First-principles data

rhombohedral Ti2AgAl3 in R-3m was studied in optB86b-vdW, where its density of states within about 0.4 eV of the Fermi energy equals 0.876 states/eV per atom and its spin polarization P close to the Fermi level equals -4.29 %.

ZrIr2 in Fd-3m was studied in DFT-LDA, where its density of states within about 0.4 eV of the Fermi energy equals 0.984 states/eV per atom.

Within PBEsol+DMFT, orthorhombic Ca2MnO4 in Cmce (remark: not the ground state) is found to have a largest paramagnetic-state d-shell local moment at long times of 2.906 μ_B and a maximum equal-time d-shell moment of 3.116 μ_B.

orthorhombic CaPtGe in Imm2 was studied in PET-OMAD-S (machine-learned potential), where its compression modulus equals 92 GPa.

A neutral Al-site vacancy (site 2 of 3) in orthorhombic Ni6GaAl5 in Cmmm (36-atom supercell, referenced to the pure elements) was studied in optPBE-vdW (remark: doubtful: it includes the strain energy of another functional's geometry), where its formation energy E_f equals 1.97 eV.

tetragonal HfTi2Ga2(100) in P4/mbm (thickness t = 14.4 Å) was studied in SG4, where its density of states within about 0.2 eV of the Fermi energy equals 1.167 states/eV per atom.

Within r²SCAN+rVV10, the neutral C self-interstitial in monoclinic ZrNb4CrC6 in P2/m (periodic cell with 24 atoms) (remark: not the ground state) is found to have a density of states within about 0.4 eV of the Fermi energy of 0.352 states/eV per atom, a spin polarization P close to the Fermi level of 8.91 %, a total spin moment m_s of the cell of 3.821 μ_B and a largest on-site spin moment of 1.835 μ_B.

A Sn substitutional on Al in tetragonal CuZn2AlTe4 in I-42m (1/5 substitution) was studied in DFT (PBEsol) (remark: doubtful: the k-mesh, or the interpolation on it, may be too coarse), where its total spin moment m_s of the cell equals 0.247 μ_B and its largest on-site spin moment equals 0.034 μ_B.

Within PET-OMAD-S+D3(BJ) (machine-learned potential), a 2D sheet of trigonal GaAlSeS in P3m1 (layer count 2) is found to have a cleavage energy of 0.47 J/m².

Within r2SCAN meta-GGA, a neutral In-site vacancy in orthorhombic Pd2Au3In in Fddd (periodic cell with 36 atoms) is found to have an average displacement of first-nearest-neighbor atoms away from the defect site of -0.041 Å and a maximum change in position of a host atom of 0.110 Å.

Within r2SCAN meta-GGA, a neutral S-site vacancy (site 2 of 2) in monoclinic Cd5ZnS2Te4 in Pm (24-atom supercell, referenced to the pure elements) is found to have a formation energy E_f of 2.99 eV.

Within r²SCAN-L, Bi substituting for Sb (10-fold site) in Au7Sb3 in C2/m (16.7% Bi) is found to have a density of states within about 0.4 eV of the Fermi energy of 0.359 states/eV per atom.

monoclinic InGa4AlSb6 in Cm was studied in r2SCAN meta-GGA, where its volume per atom equals 29.9 Å³ per atom.

monoclinic Ti2NiAs(010) in P21/m (thickness t = 3.6 Å) was studied in PBEsol+DMFT, where its largest paramagnetic-state d-shell local moment at long times equals 0.363 μ_B, its maximum equal-time d-shell moment equals 1.677 μ_B and its quasi-particle mass in units of the bare band mass equals 1.311.

Within rMS-RPBEl, a neutral Cu-site vacancy in cubic ZrCu2Zn in Fm-3m (periodic cell with 32 atoms) is found to have a density of states within about 0.4 eV of the Fermi energy of 0.428 states/eV per atom.

Within r2SCAN meta-GGA, tetragonal Mg4ZrZn5(110) in P4/mmm (thickness t = 6.8 Å) is found to have a workfunction of 3.99 eV.

Zr substituting for Ti in Ti2Ga in I4/mmm (1 in 18) was studied in DFT (PBEsol), where its substitutional energy equals 0.30 eV.

A Rb substitutional on Ba in cubic BaLa2O4 in Fd-3m (1/4 substitution) was studied in HSE06 hybrid DFT, where its computed maximum bandgap in the neighbourhood of the Fermi energy equals 4.939 eV and its computed ε(lowest unoccupied) − ε(highest occupied) equals 0.000 eV.

Within HSE06 hybrid DFT, monoclinic Ni4Cu in C2/m (remark: doubtful: the cell isn't fully relaxed) is found to have a density of states within about 0.4 eV of the Fermi energy of 0.348 states/eV per atom, a spin polarization P close to the Fermi level of -35.62 % and a largest on-site spin moment of 0.965 μ_B.

monoclinic Au8InSn2(100) in C2/m (thickness t = 22.1 Å) was studied in HSE06 hybrid DFT, where its computed bandgap energy equals 0.00 eV.

Al substituting for Zn in BaPtZn in P63/mmc (25% Al) was studied in r2SCAN meta-GGA, where its density of states within about 0.4 eV of the Fermi energy equals 0.505 states/eV per atom.

monoclinic Mg3Au2Zn4(010) in C2/m (thickness t = 8.5 Å) was studied in r²SCAN+SOC (remark: doubtful), where its density of states within about 0.2 eV of the Fermi energy equals 0.440 states/eV per atom.

The (010) surface of ScHf5C6 in C2/m (14.7 Å film) was studied in r²SCAN+SOC, where its workfunction equals 3.83 eV.

Within HSE06 hybrid DFT, Bi substituting for Co in L10 CoPt in P4/mmm (1 in 16) (remark: doubtful: the cells may be in different spin or electronic states, so their differences needn't come from the stated change) is found to have a density of states within about 0.4 eV of the Fermi energy of 0.335 states/eV per atom, a spin polarization P close to the Fermi level of -32.57 %, a total spin moment m_s of the cell of 36.88 μ_B and a largest on-site spin moment of 2.424 μ_B.

V-phase Sc2AlSi2(100) (thickness t = 16.4 Å) was studied in r²SCAN+rVV10, where its density of states within about 0.2 eV of the Fermi energy equals 0.432 states/eV per atom.

A neutral Pt-site vacancy in orthorhombic TaPt2 in Immm (periodic cell with 27 atoms) was studied in r²SCAN+SOC, where its density of states within about 0.4 eV of the Fermi energy equals 0.525 states/eV per atom.

Within r2SCAN meta-GGA, trigonal FeCo3Ni8(10-10) in P-31m (thickness t = 7.4 Å) is found to have a workfunction of 4.27 eV.

A neutral Zn-site vacancy (next to 4 Sc and 4 Zn) in cubic ScAgZn2 in F-43m (periodic cell with 32 atoms) was studied in r2SCAN meta-GGA, where its average displacement of first-nearest-neighbor atoms away from the defect site equals -0.070 Å and its maximum change in position of a host atom equals 0.188 Å.

A Sr substitutional on Ba (site 2 of 2) in 9R-BaRuO3 (1/6 substitution) was studied in DFT (PBEsol), where its substitutional energy equals 0.27 eV.

Within MVS, a sheet of AsP3 in Cm (3 layers) (remark: doubtful) is found to have an ionization potential (IP) of 5.85 eV.

Within MS-B86bl, tetragonal Mg4Sc3Ag in P4/mmm is found to have a density of states within about 0.4 eV of the Fermi energy of 0.781 states/eV per atom.

tetragonal Rb2PdH4(100) in I4/mmm (thickness t = 9.0 Å) was studied in HSE06 hybrid DFT, where its computed bandgap energy equals 3.69 eV.